gas-phase protonolysis TS for GaH₂(C₂H₅) + H₂ → GaH₃ + C₂H₆, reaction path with 2S+1 = 1; ωB97X-D3(BJ); incipient H–C bond distance 1.51 Å; MBO of the forming H–C bond 0.28
gas-phase protonolysis TS for In(CH₃)₂(NH₂) + NH₃ → In(CH₃)(NH₂)₂ + CH₄, reaction path with 2S+1 = 1; ωB97X-D3(BJ); incipient H–C bond distance 1.44 Å; MBO of the forming H–C bond 0.48
the reactant complex of the gas-phase protolysis ScCp2Cl + N2H4 → Sc(NH2NH)CpCl + CpH, singlet; ωB97X-D3(BJ); H–C distance (bond formed in the reaction) 2.69 Å; Mayer bond order for the hydrogen–carbon bond established in the course of the reaction 0.00